a-Si₀.₅₆Mg₀.₃₆Al₀.₀₈O₁.₆ / r2SCAN+rVV10 (remark: a learned potential made the glass) / c_v (harmonic, 500 K) 1.01 J/(g K) / c_v (harmonic, 600 K) 1.07 J/(g K)
a-Si₀.₅B₀.₄₅P₀.₀₅O₁.₈ / r2SCAN+rVV10 (remark: a learned potential made the glass; the cells have voids) / c_v (harmonic, 100 K) 0.293 J/(g K) / c_v (harmonic, 150 K) 0.441 J/(g K) / c_v (harmonic, 200 K) 0.571 J/(g K) / c_v (harmonic, 250 K) 0.684 J/(g K) / c_v (harmonic, 300 K) 0.783 J/(g K) / c_v (harmonic, 400 K) 0.941 J/(g K)
a-C₀.₆₄Si₀.₃₆ (2.861 g/cc) / r2SCAN+rVV10 (remark: a learned potential made the glass) / c_v (harmonic, 100 K) 0.150 J/(g K) / c_v (harmonic, 150 K) 0.312 J/(g K) / c_v (harmonic, 200 K) 0.472 J/(g K) / c_v (harmonic, 250 K) 0.616 J/(g K) / c_v (harmonic, 300 K) 0.738 J/(g K) / c_v (harmonic, 400 K) 0.924 J/(g K)
a-Si₀.₇₅Al₀.₂₅OxNy (N/(N+O) = 0.49) / r2SCAN+rVV10 (remark: a learned potential made the glass) / c_v (harmonic, 100 K) 0.201 J/(g K) / c_v (harmonic, 150 K) 0.357 J/(g K) / c_v (harmonic, 200 K) 0.498 J/(g K) / c_v (harmonic, 250 K) 0.619 J/(g K) / c_v (harmonic, 300 K) 0.720 J/(g K) / c_v (harmonic, 400 K) 0.872 J/(g K)
a-Al₀.₄₃Si₀.₃₈Zr₀.₁B₀.₀₉OxNy (N/(N+O) = 0.16) / r2SCAN+rVV10 (remark: a learned potential made the glass) / c_v (harmonic, 100 K) 0.223 J/(g K) / c_v (harmonic, 150 K) 0.371 J/(g K) / c_v (harmonic, 200 K) 0.501 J/(g K) / c_v (harmonic, 250 K) 0.609 J/(g K) / c_v (harmonic, 300 K) 0.697 J/(g K) / c_v (harmonic, 400 K) 0.826 J/(g K)
B₉Co₇₁P₂₀ metallic glass / r2SCAN meta-GGA (remark: a learned potential made the glass) / c_v (harmonic, 100 K) 0.226 J/(g K) / c_v (harmonic, 150 K) 0.324 J/(g K) / c_v (harmonic, 200 K) 0.383 J/(g K) / c_v (harmonic, 250 K) 0.419 J/(g K) / c_v (harmonic, 300 K) 0.443 J/(g K) / c_v (harmonic, 400 K) 0.469 J/(g K)
B₂₈C₆Co₆₀W₆ metallic glass / r2SCAN meta-GGA (remark: a learned potential made the glass) / c_v (harmonic, 500 K) 0.458 J/(g K) / c_v (harmonic, 600 K) 0.469 J/(g K)
amorphous B58Ca37Al5 oxynitride with 44% N / r2SCAN+rVV10 (remark: a learned potential made the glass) / c_v (harmonic, 100 K) 0.320 J/(g K) / c_v (harmonic, 150 K) 0.482 J/(g K) / c_v (harmonic, 200 K) 0.611 J/(g K) / c_v (harmonic, 250 K) 0.716 J/(g K) / c_v (harmonic, 300 K) 0.805 J/(g K) / c_v (harmonic, 400 K) 0.940 J/(g K)
a-Si₀.₆La₀.₂₆Al₀.₁₄O₁.₈ / r2SCAN+rVV10 (remark: a learned potential made the glass) / c_v (harmonic, 500 K) 0.673 J/(g K) / c_v (harmonic, 600 K) 0.710 J/(g K)
a-Si–C–H (11 at.% Si, 76 at.% C and 13 at.% H, 2.675 g/cc) / r2SCAN+rVV10 (remark: a learned potential made the glass) / c_v (harmonic, 500 K) 1.22 J/(g K) / c_v (harmonic, 600 K) 1.38 J/(g K)
Fe₂₈Zr₇₂ metallic glass / r2SCAN meta-GGA (remark: a learned potential made the glass) / c_v (harmonic, 500 K) 0.302 J/(g K) / c_v (harmonic, 600 K) 0.304 J/(g K)
a-Si₀.₅La₀.₂₁B₀.₁₉P₀.₁O₁.₈₅ / r2SCAN+rVV10 (remark: a learned potential made the glass) / c_v (harmonic, 100 K) 0.234 J/(g K) / c_v (harmonic, 150 K) 0.342 J/(g K) / c_v (harmonic, 200 K) 0.431 J/(g K) / c_v (harmonic, 250 K) 0.504 J/(g K) / c_v (harmonic, 300 K) 0.566 J/(g K) / c_v (harmonic, 400 K) 0.660 J/(g K)